Computed values

According to the Wannier-Mott model (on r²SCAN's masses and permittivity), sodium niobium nitride (NaNbN2) [R-3m] has an a_exc (Wannier-Mott) of 15.7 angstrom and a Wannier-Mott exciton binding energy of 0.056 eV.

At the the Wannier-Mott model (on r²SCAN's masses and permittivity) level, WMo2Se4S2 [P-6m2] shows an a_exc (Wannier-Mott) of 14.5 angstrom and a Wannier-Mott exciton binding energy of 0.048 eV.

At the the Wannier-Mott model (on r²SCAN's masses and permittivity) level, 1T-SnSe2 shows an a_exc (Wannier-Mott) of 12.9 angstrom and a Wannier-Mott exciton binding energy of 0.061 eV.

According to the Wannier-Mott model (on r²SCAN's masses and permittivity), lithium calcium arsenide (LiCaAs) [Pnma] has an a_exc (Wannier-Mott) of 21.7 angstrom and a Wannier-Mott exciton binding energy of 0.042 eV.

According to the Wannier-Mott model (on r²SCAN's masses and permittivity), cesium potassium arsenide (CsK2As) [Fm-3m] has an a_exc (Wannier-Mott) of 23.1 angstrom and a Wannier-Mott exciton binding energy of 0.051 eV.

At the the Wannier-Mott model (on r²SCAN's masses and permittivity) level, spinel CdIn2Se4 [Fd-3m] shows an a_exc (Wannier-Mott) of 63.3 angstrom and a Wannier-Mott exciton binding energy of 0.014 eV.

At the the Wannier-Mott model (on r²SCAN's masses and permittivity) level, cubic antiperovskite Na3OCl shows an a_exc (Wannier-Mott) of 4.4 angstrom and a Wannier-Mott exciton binding energy of 0.611 eV.

At the the Wannier-Mott model (on r²SCAN's masses and permittivity) level, 2H-MoTe2 [P63/mmc] shows an a_exc (Wannier-Mott) of 17.5 angstrom and a Wannier-Mott exciton binding energy of 0.029 eV.

At the the Wannier-Mott model (on r²SCAN's masses and permittivity) level, KSnGeH [P3m1] shows an a_exc (Wannier-Mott) of 92.8 angstrom and a Wannier-Mott exciton binding energy of 0.008 eV.

According to the Wannier-Mott model (on r²SCAN's masses and permittivity), RbAuO [I4/mmm] has an a_exc (Wannier-Mott) of 4.8 angstrom and a Wannier-Mott exciton binding energy of 0.412 eV.

At the the Wannier-Mott model (on r²SCAN's masses and permittivity) level, K2PtSe2 [Immm] shows an a_exc (Wannier-Mott) of 4.2 angstrom and a Wannier-Mott exciton binding energy of 0.324 eV.

According to the Wannier-Mott model (on r²SCAN's masses and permittivity), CuIn2Te3Br [P1] has an a_exc (Wannier-Mott) of 32.5 angstrom and a Wannier-Mott exciton binding energy of 0.027 eV.

According to the Wannier-Mott model (on r²SCAN's masses and permittivity), sodium copper telluride (NaCuTe) [Pnma] has an a_exc (Wannier-Mott) of 53.5 angstrom and a Wannier-Mott exciton binding energy of 0.016 eV.

At the the Wannier-Mott model (on r²SCAN's masses and permittivity) level, Ba3(BO3)As [P63/mmc] shows an a_exc (Wannier-Mott) of 5.5 angstrom and a Wannier-Mott exciton binding energy of 0.269 eV.

According to the Wannier-Mott model (on r²SCAN's masses and permittivity), KGaSbH [P3m1] has an a_exc (Wannier-Mott) of 62.0 angstrom and a Wannier-Mott exciton binding energy of 0.015 eV.

At the the Wannier-Mott model (on r²SCAN's masses and permittivity) level, Na2ZnGeSe4 [Pc] shows an a_exc (Wannier-Mott) of 13.9 angstrom and a Wannier-Mott exciton binding energy of 0.096 eV.

At the the Wannier-Mott model (on r²SCAN's masses and permittivity) level, CsGe2Br5 [Cm] shows an a_exc (Wannier-Mott) of 16.4 angstrom and a Wannier-Mott exciton binding energy of 0.082 eV.

At the the Wannier-Mott model (on r²SCAN's masses and permittivity) level, Ca2NI [P63/mmc] shows an a_exc (Wannier-Mott) of 4.7 angstrom and a Wannier-Mott exciton binding energy of 0.297 eV.

At the the Wannier-Mott model (on r²SCAN's masses and permittivity) level, sodium indium sulfide (NaInS2) [R-3m] shows an a_exc (Wannier-Mott) of 9.7 angstrom and a Wannier-Mott exciton binding energy of 0.140 eV.

According to the Wannier-Mott model (on r²SCAN's masses and permittivity), Bi3O4Cl [P4/mmm] has an a_exc (Wannier-Mott) of 5.7 angstrom and a Wannier-Mott exciton binding energy of 0.221 eV.

According to the Wannier-Mott model (on r²SCAN's masses and permittivity), sodium barium indium arsenide (NaBaInAs2) [Cmc21] has an a_exc (Wannier-Mott) of 62.1 angstrom and a Wannier-Mott exciton binding energy of 0.011 eV.

At the the Wannier-Mott model (on r²SCAN's masses and permittivity) level, lithium zinc antimonide (Li4ZnSb2) [R3m] shows an a_exc (Wannier-Mott) of 92.5 angstrom and a Wannier-Mott exciton binding energy of 0.007 eV.

At the the Wannier-Mott model (on r²SCAN's masses and permittivity) level, copper bromide (CuBr) [Cmcm] shows an a_exc (Wannier-Mott) of 9.1 angstrom and a Wannier-Mott exciton binding energy of 0.189 eV.

At the the Wannier-Mott model (on r²SCAN's masses and permittivity) level, cesium mercury bromide (CsHgBr3) [P3121] shows an a_exc (Wannier-Mott) of 4.3 angstrom and a Wannier-Mott exciton binding energy of 0.415 eV.

According to the Wannier-Mott model (on r²SCAN's masses and permittivity), strontium tin arsenide (Sr14Sn3As12) [R3] has an a_exc (Wannier-Mott) of 5.8 angstrom and a Wannier-Mott exciton binding energy of 0.131 eV.

According to the Wannier-Mott model (on r²SCAN's masses and permittivity), strontium magnesium arsenide (SrMg2As2) [P-3m1] has an a_exc (Wannier-Mott) of 38.7 angstrom and a Wannier-Mott exciton binding energy of 0.025 eV.

At the the Wannier-Mott model (on r²SCAN's masses and permittivity) level, kesterite Na2ZnSnS4 shows an a_exc (Wannier-Mott) of 10.1 angstrom and a Wannier-Mott exciton binding energy of 0.161 eV.

At the the Wannier-Mott model (on r²SCAN's masses and permittivity) level, lithium barium tin selenide (Li2BaSnSe4) [I-42m] shows an a_exc (Wannier-Mott) of 9.7 angstrom and a Wannier-Mott exciton binding energy of 0.139 eV.

At the the Wannier-Mott model (on r²SCAN's masses and permittivity) level, Zn2NF [P212121] shows an a_exc (Wannier-Mott) of 8.5 angstrom and a Wannier-Mott exciton binding energy of 0.206 eV.

According to the Wannier-Mott model (on r²SCAN's masses and permittivity), barium platinum chloride (Ba2PtCl2) [P-3m1] has an a_exc (Wannier-Mott) of 2.8 angstrom and a Wannier-Mott exciton binding energy of 0.585 eV.

According to the Wannier-Mott model (on r²SCAN's masses and permittivity), Cu2Ga2Se3S [Fmm2] has an a_exc (Wannier-Mott) of 80.9 angstrom and a Wannier-Mott exciton binding energy of 0.010 eV.

At the the Wannier-Mott model (on r²SCAN's masses and permittivity) level, Cu3TaTe2S2 [Cmm2] shows an a_exc (Wannier-Mott) of 7.3 angstrom and a Wannier-Mott exciton binding energy of 0.137 eV.